Simulation summary

formula; symmetry; method; formation energy per atom [eV per atom]
AlIrPr₄; F4̄3m; DFT (r2SCAN); -0.46